{"compound": "nickel nitride (Ni3N)", "space_group": "P6322", "system": "(11-20) surface, d_slab = 4.5 Å", "method": "DFT-r2SCAN", "work function [eV]": 4.65}
{"compound": "yttrium palladium aluminum silicide Y3PdAl3Si2", "system": "(10-10) film, with a thickness of about 12 Å, orientation given in the ordered crystal's own axes", "method": "DFT-HSE06", "work function [eV]": 2.90}
{"compound": "vanadium (V)", "space_group": "Pm-3n", "system": "(001) surface, d_slab = 4.1 Å", "method": "r2SCAN+D3(BJ)-ATM", "work function [eV]": 4.37, "experimental value": "V (Im-3m): work function = 4.12 eV (thermionic)"}
{"compound": "Hf4AuC2P", "space_group": "P-6m2", "system": "(11-20) surface, 6.6 Å film", "method": "DFT-PBEsol", "work function [eV]": 3.64}
{"compound": "Mg-Ga-Al compound Mg6Ga5Al", "space_group": "Immm", "system": "(001) surface, d_slab = 12.8 Å", "method": "DFT-PBEsol", "work function [eV]": 3.84}
{"compound": "Hf-Nb-Fe compound Hf5NbFe4", "space_group": "P4/mmm", "system": "(110) surface, d_slab = 6.6 Å", "method": "DFT-HSE06", "work function [eV]": 4.40}
{"compound": "iridium palladium silicide IrPdSi2", "space_group": "P21/m", "system": "(010) surface, d_slab = 5.3 Å", "method": "DFT (LDA)", "work function [eV]": 5.11}
{"compound": "ZrS", "system": "(100) film, about 9 Å thick, with Te for the outermost S", "method": "DFT-PBEsol", "work function [eV]": 3.95}